Computed values

Crystal, Symmetry, System, Functional, Remark, Result
"alpha-cristobalite SiO2 (101) surface, single silanol coverage 4.9 /nm²", -, "reaction O-Hf(NEtMe)3* + MeOH → O-Hf(NEtMe)2(OMe)* + HNEtMe (co-reactant's ligand exchange; following O-H* + Hf(NEtMe)4 → O-Hf(NEtMe)3* + HNEtMe; the grafted Hf is bonded to one O and one OH of the surface), surface cell area 1.63 nm²", RPBE//r²SCAN+rVV10, r2SCAN+rVV10 missed its lab check on barriers; a barrierless path may exist, "activation barrier from the adsorbed state 0.18 eV; ETS relative to separated reactants 0.10 eV; barrier for the back reaction of the adsorbed products 0.47 eV; energetic span δE, max(Ej − Ei) with state j after state i, desorption included 0.18 eV"
the gas-phase ion-pair formation e⁻ + RhH(CO)2 → Rh(CO)2⁺ + H⁻ + e⁻, -, -, PBE0-D3(BJ)//ωB97X-D3(BJ), not checked against measurements; a ground state's spin is unsure, thermodynamic threshold (T = 0 K) 10.06 eV
the transition state of the gas-phase protolysis MoOCl4 + HCOOH → MoO(HCOO)Cl3 + HCl, -, singlet path, ωB97X-D3(BJ), -, imaginary frequency magnitude 36 cm⁻¹; total Hirshfeld charge of the reactant 1 fragment 0.10 e
splitting of surface-bound NH3 into surface-bound NH2 and H on the molybdenum (110) surface already carrying 1.7 cyclopentadienyl ligands per square nanometer, -, 1.75 nm² surface supercell, harmonic transition-state theory on RPBE//rev-vdW-DF2, -, "log10 of the forward rate coefficient in s⁻¹ at 200 °C 3.9; log10 of the forward rate coefficient in s⁻¹ at 300 °C 5.3; log10 of the forward rate coefficient in s⁻¹ at 400 °C 6.3; log10(k_rev/s⁻¹) at 300 °C, per site at unit coverages -0.7"
amorphous HfO2 surface bearing 6.7 OH groups per nm², -, "tetrakis(tert-butoxo)hafnium adsorbed on a full inhibitor layer of (dimethylamino)trimethylsilane (bound by SiMe3(NMe2) + H* → SiC3H9* + C2H7N; 2.5 per nm²), less one molecule per cell,, 1.19 nm² surface unit cell", transition-state theory on ωB97M-V//r²SCAN+rVV10, not checked against measurements; crowded by its periodic images; one patch of a glass that a learned potential made; with estimated vibrations, molecular desorption activation energy from the local Arrhenius slope at 250 °C 1.31 eV; log10 of the first-order rate constant for molecular desorption in s⁻¹ at 150 °C 5.2; log10 of the first-order rate constant for molecular desorption in s⁻¹ at 250 °C 8.2; log10 of the first-order rate constant for molecular desorption in s⁻¹ at 350 °C 10.2
the gas-phase dissociative electron attachment e⁻ + CrBr2 → CrBr⁻ + Br, -, -, CCSD(T)//ωB97X-D3(BJ), not checked against measurements; a ground state's spin is unsure, thermodynamic threshold (T = 0 K) 2.04 eV
pristine Ru(10-10), -, "aniline adsorbed, 0.92 nm² surface unit cell", transition-state theory on rev-vdW-DF2//r²SCAN+rVV10, this method missed its lab check on desorption; its electronic state is in doubt; r2SCAN+rVV10's magnetism here may be an artefact, molecular desorption activation energy from the local Arrhenius slope at 250 °C 2.87 eV; log10 of the first-order rate constant for molecular desorption in s⁻¹ at 150 °C -14.9; log10 of the first-order rate constant for molecular desorption in s⁻¹ at 250 °C -8.3; log10 of the first-order rate constant for molecular desorption in s⁻¹ at 350 °C -3.9; log10 of the first-order rate constant for molecular desorption in s⁻¹ at 450 °C -0.7
wurtzite AlN with 41.7% Sc on the cation sublattice, -, "(0001) film, 0% biaxial strain, one Al28Sc20N48 SQS", r²SCAN+rVV10, not checked against measurements, static relative permittivity εr normal to c at constant strain 9.77; ε33^S (static) 14.07
"NO/ScSi(010) adlayer (Sc/Si-terminated substrate, cell axes c < a < b)", -, 1.16 nm² surface supercell, harmonic free energies on RPBE//rev-vdW-DF2, "not checked against measurements; rough, and ignores reactions; a lower bound, as no denser layer was counted", equilibrium areal density of the adsorbate at 200 °C and a NO pressure of 10 Pa 8.6 per nm²; equilibrium areal density of the adsorbate at 300 °C and a NO pressure of 10 Pa 8.6 per nm²; equilibrium areal density of the adsorbate at 400 °C and a NO pressure of 10 Pa 6.9 per nm²
a-Si3N4 with 4.3 NH2/nm² and 4.3 NH/nm², -, "(cyclopentadienyl)tris(dimethylamido)hafnium adsorbed on a full inhibitor layer of butanoic acid (bound by nPrCOOH + NH2* → C4H7O2* + NH3; 4.3 per nm²), 1.16 nm² surface unit cell", HSE06-D3(BJ)//r²SCAN+rVV10, not checked against measurements; one patch of a glass that a learned potential made; the slab has a lower form, "adsorption energy of the intact molecule, negative when bound -0.86 eV"
"near-interfacial V_O in an amorphous HfO2/InGaZn4O7 bilayer, both layers amorphous", -, "2.7 Å into the amorphous InGaZn4O7 from interface 1, total charge 0, reaction: the O vacancy + H2 → 2 H on its cations", r²SCAN + harmonic transition-state theory, one path at one site in one model; may include a change elsewhere in the stack; a lower spin state wasn't relaxed; only H's modes are counted; no tunnelling; not checked against measurements, reverse H/D kinetic isotope effect at 125 °C 4.0; reverse H/D kinetic isotope effect at 400 °C 2.2
"zirconium-doped HfO2, antipolar orthorhombic phase (Pbca), dopant concentration 75% of cation sites", -, "fully relaxed Zr24Hf8O64 supercell, one special quasi-random structure", DFT-LDA, -, minimum pseudocubic lattice parameter 4.977 angstrom; intermediate axis length of the pseudocubic unit cell 5.023 angstrom; longest pseudocubic lattice parameter 5.202 angstrom
interstitial H in amorphous InGaZnO4 of low density (5.53 g/cm³), -, -, r²SCAN, a learned potential made the glass; not checked against measurements; the RPA puts such levels lower in energy, "sample-to-sample standard deviation of the transition level ε(+1/-1) between the lowest-energy sites of the respective charge states, with only the hydride counted at q = -1 0.10 eV"
orthorhombic titanium silicide (TiSi2), #70, "vacancy-mediated aluminum diffusion, substitutional on the Si site, paired with V_Si, lattice parameters a < b < c", RPBE on r²SCAN geometries, the same calculation in r2SCAN missed its lab check, diffusion activation energy at constant vacancy concentration 0.65 eV
interstitial N at the (112)[1-10] symmetric tilt grain boundary in C11b MoSi2, -, areal solute density 2.44 atoms/nm², r²SCAN, -, shortest N-Si contact 1.72 angstrom; nitrogen solute charge by Bader partitioning -2.34 e; expansion normal to the boundary relative to the clean boundary 0.11 angstrom
scission of surface-bound CHNH into surface-bound CH and NH on Rh(111), -, -, optB88-vdW//rev-vdW-DF2, not checked against measurements, reaction energy with each species adsorbed separately -0.59 eV
gallium nitride (GaN), -, "Os_Ga, spin magnetic moments of 1 and 0 μB in charge states +2 and +1, respectively", r²SCAN, such energies were too low in their lab check, "vertical photoluminescence energy for electron capture at charge +2 1.27 eV; vertical defect-to-conduction-band transition energy, initial charge +1 2.18 eV; vertical luminescence energy for valence-band hole capture, initial defect charge +1 0.19 eV; vertical photoionization energy for hole emission from charge state +2 1.10 eV"
Si, Fd-3m, "interstitial O at the coherent twin boundary on (111), charge 0, relative to its lowest site in the bulk", HSE06 on r²SCAN geometries (VASP), not checked against measurements, site energy at 0.0 Å from the fault center with 2 Si neighbors -0.017 eV
otherwise H-covered 4H-SiC(000-1) with bilayer steps, -, "reaction PH3(g) → PH2* + H* (dissociative adsorption; PH2 goes to the Si atom and H to the C atom) at an atom of a step's edge and a top atom bonded to it (bare Si and bare C), 2.62 nm² cell", HSE06-D3(BJ)//r²SCAN+rVV10, not checked against measurements, reactant adsorption energy (negative if bound) -1.00 eV; E(product) − E(separated reactants) -3.12 eV
interfacial O vacancy in the SiO2/Si(001) model 2, -, "0.8 Å into Si from interface 1, 2-fold Si-coordinated site", HISS, one site in one model; shallow levels aren't counted, Fermi-level-independent charge state within the band gap of Si 0.00 e
Li atom dissolved interstitially in amorphous Zn2SiO4, -, "in charge state +1, EF = (E_VBM + E_CBM)/2, averaged over the most favourable site per cell", DD-PBE0 on r²SCAN geometries, not checked against measurements; a learned potential made the glass, solution energy relative to a free Li atom -4.72 eV
reaction Ni(tmeda)Cl2(g) + 4 SiH3Cl(g) → NiSi(s) + tmeda(g) + 3 SiCl2(g) + 6 H2(g), -, tmeda: tetramethylethylenediamine, ωB97M-V with measured sublimation enthalpies and rev-vdW-DF2's formation energy of the solid, this method missed its lab check, reaction enthalpy at 298 K 2.60 eV
the reaction CH3C(CH)N* → CH2C(CH)N* + H* on Si-terminated CoSi2(111), -, -, rev-vdW-DF2, -, "TS C···H distance (bond cleavage) 1.73 angstrom; rigid-slab imaginary frequency at the first-order saddle point, given as a positive number 886 cm⁻¹; Bader charge on the adsorbate in the transition state (net) -2.01 e; zero-point energy correction to the forward activation energy -0.19 eV"
zinc-blende SiGe, F-43m, "P on Ge's site next to a vacancy of Si, an ordered alloy, charge -2, spin 1/2, about Cs symmetry, nucleus: P with 3 Si at 2.30 Å, part of the defect, 3.66 Å from the atom with the most spin", PBEsol on HSE06 geometries, -, atomic spin population (Voronoi partitioning) 0.006 electrons